Calculated properties

Task: estimate the r2SCAN result for Na in an interstitial position in beta-Si3N4 (space group P6_3/m) (q = +1) (remark: rough, as an atom is too loosely held to be harmonic).
Answer: stretching force constant between Na and N (the 3 nearest N) 0.6 eV/Å² and stretching force constant between Na and N (the 4th to 6th nearest N) 0.3 eV/Å²